Calculated properties

orthorhombic zirconium monoboride (010) in #63 / r2SCAN (remark: on (010), N next to Zr, H to B and Zr) / DFT-r2SCAN energy of side-by-side NH₃ dissociation products: -2.04 eV
CaSnO3 in R-3, neutral Sn vacancy / r2SCAN / change in total cell magnetization due to one vacancy: 0.00 μ_B
C40 TaSi2 in P6422, (10-11) surface, slab: large / r2SCAN / F adsorption energy (r2SCAN): -1.115 eV
Zr2RuOs in Fm-3m / r2SCAN / cell volume per atom: 17.4 A^3/atom
triclinic Y₃Fe₄Al₂ in #2 / r2SCAN / net magnetization: 0.00 μB per atom
FePt4 in I4/m, (121) surface / RPBE / energy of hydrogen adsorption with the revised Perdew–Burke–Ernzerhof (RPBE) functional: -0.40 eV
tetragonal Sc₄In₂O in #139 / r2SCAN+rVV10 / computed band gap: 0.00 eV
HgZn2Te3 in Cc / r2SCAN+rVV10 / cell volume per atom: 30.1 A^3/atom